{"formula": "Mn2FeNi", "sg": "Pmm2, orthorhombic", "case": "at 6 GPa", "xc": "DFT-LDA", "average volume per atom [Å^3/atom]": 10}
{"formula": "Co3NiCu2Sn2", "sg": "Fmmm", "xc": "DFT (PBEsol)", "density of states within about 0.4 eV of the Fermi energy [states/eV per atom]": 1.036, "electron spin polarization in an energy window around E_F [%]": -36.36, "polycrystalline shear modulus in the Voigt-Reuss-Hill approximation [GPa]": 73.67, "Young's modulus (Voigt–Reuss–Hill average) [GPa]": 194.5, "largest normal-mode wavenumber at the simulation cell's Brillouin-zone center [cm⁻¹]": 274.1, "largest atomic spin magnetic moment [μ_B]": 0.649}
{"formula": "MgZn3S2Te2", "sg": "R3m, rhombohedral", "xc": "PET-OMAD-S (machine-learned potential)", "bulk modulus B [GPa]": 53}
{"formula": "BaCrF6", "sg": "R-3, rhombohedral", "xc": "DFT (PBEsol)", "second-order elastic constant C44 [GPa]": 2.68, "largest atomic spin magnetic moment [μ_B]": 1.686}